DFT results

Task: estimate the ωB97M-V//r2SCAN+rVV10 result for the reaction O-[C2H6ClSi]* + Hf(NMe2)4 → O-Hf(NMe2)3* + [C2H6ClSi]NMe2 (Hf(NMe2)4 = tetrakis(dimethylamido)hafnium) at a full inhibitor layer of dichlorodimethylsilane (bound by SiMe2Cl2 + H* → SiC2H6Cl* + HCl; 2.8 per nm²) on a-SiO2 slab with 4.1 surface OH per nm² (1.45 nm² cell) (remark: not checked against measurements; an unconfirmed saddle; one patch of a glass that a learned potential made; the slab has a lower form).
Answer: transition-state energy (relative to the separated reactants) 1.73 eV and activation barrier (from the adsorbed state) 2.49 eV

Q: What does r2SCAN+rVV10 give for the reaction N-H* + Ti(NMe2)4 → N-Ti(NMe2)3* + HNMe2 (Ti(NMe2)4 = tetrakis(dimethylamido)titanium) at a full inhibitor layer of acetylacetone (enol) (bound by Hacac + NH2* → C5H7O2* + NH3; 3.4 per nm²) on a-Si3N4 surface bearing 4.3 NH2 groups and 4.3 NH groups per nm² (1.16 nm² cell) (remark: not checked against measurements; from a constrained structure, not a true saddle; its edge-sharing tetrahedra may be unusually reactive; one patch of a glass that a learned potential made; the slab has a lower form)?
A: The transition-state energy (relative to the separated reactants) is 6.24 eV, the activation barrier (from the adsorbed state) is 6.97 eV and the shift of the transition-state energy by the inhibitor (inhibited less uninhibited surface, each at its best site) is 6.64 eV.

Task: estimate the r2SCAN+rVV10 result for the reaction [CH3S]* + HfCl4 → Cl* + [CH3S]HfCl3 at a full inhibitor layer of methanethiol (bound by MeSH → CH3S* + ½ H2; 8.1 per nm²), less one molecule per cell, on W(110) (clean surface) (1.48 nm² cell) (remark: not checked against measurements; a lower path may exist; the reference layer relaxed to a lower form).
Answer: transition-state energy (relative to the separated reactants) 0.73 eV and activation barrier (from the adsorbed state) 1.17 eV

Q: What does optB88-vdW//r2SCAN+rVV10 give for the reaction O-H* + HfCp(NMe2)3 → O-Hf(C5H5)(NMe2)2* + HNMe2 (HfCp(NMe2)3 = (cyclopentadienyl)tris(dimethylamido)hafnium) at a full inhibitor layer of butyl(dimethylamino)dimethylsilane (bound by SiMe2(nBu)(NMe2) + H* → SiC6H15* + C2H7N; 2.5 per nm²) on a-HfO2 slab with 6.7 surface OH per nm² (1.19 nm² cell) (remark: not checked against measurements; from a constrained structure, not a true saddle; one patch of a glass that a learned potential made)?
A: The transition-state energy (relative to the separated reactants) is 5.40 eV, the activation barrier (from the adsorbed state) is 6.46 eV and the shift of the transition-state energy by the inhibitor (inhibited less uninhibited surface, each at its best site) is 7.13 eV.

Q: What does optB88-vdW//r2SCAN+rVV10 give for the reaction Hf(NMe2)4 → Hf(NMe2)3* + NMe2* (Hf(NMe2)4 = tetrakis(dimethylamido)hafnium) at a full inhibitor layer of 3-hexyne (bound by hexyne → C6H9* + ½ H2; 2.7 per nm²) on Cu(111) (clean surface) (1.48 nm² cell) (remark: not checked against measurements; an unconfirmed saddle)?
A: The transition-state energy (relative to the separated reactants) is 1.25 eV and the activation barrier (from the adsorbed state) is 2.09 eV.

Q: What does HSE06-D3(BJ)//r2SCAN+rVV10 give for the reaction WF6 → WF5* + F* at a full inhibitor layer of acetic acid (bound by AcOH + OH* → C2H3O2* + H2O; 5.4 per nm²) on a-Al2O3 slab with 7.2 surface OH per nm² (1.11 nm² cell) (remark: not checked against measurements; from a constrained structure, not a true saddle; one patch of a glass that a learned potential made; the reference layer relaxed to a lower form; the slab has a lower form)?
A: The transition-state energy (relative to the separated reactants) is 1.46 eV, the activation barrier (from the adsorbed state) is 1.92 eV and the shift of the transition-state energy by the inhibitor (inhibited less uninhibited surface, each at its best site) is 2.96 eV.

Task: estimate the optB88-vdW//r2SCAN+rVV10 result for the reaction [C4H7O]* + Hf(NMe2)4 → NMe2* + [C4H7O]Hf(NMe2)3* (Hf(NMe2)4 = tetrakis(dimethylamido)hafnium) at a full inhibitor layer of butanal (bound by butanal → C4H7O* + ½ H2; 3.8 per nm²), less one molecule per cell, on Ru(0001) (clean surface) (1.57 nm² cell) (remark: not checked against measurements; from a constrained structure, not a true saddle).
Answer: transition-state energy (relative to the separated reactants) -0.32 eV and activation barrier (from the adsorbed state) 0.56 eV

Task: estimate the r2SCAN+rVV10 result for the reaction Mo(PhEt)2 → Mo(PhEt)* + PhEt* (Mo(PhEt)2 = bis(ethylbenzene)molybdenum) at a full inhibitor layer of aniline (bound by aniline → C6H6N* + ½ H2; 4.5 per nm²), less one molecule per cell, on TiN(100) (clean surface) (1.78 nm² cell) (remark: not checked against measurements; a structure isn't fully relaxed; from a constrained structure, not a true saddle).
Answer: transition-state energy (relative to the separated reactants) 4.48 eV and shift of the transition-state energy by the inhibitor (inhibited less uninhibited surface, each at its best site) 4.50 eV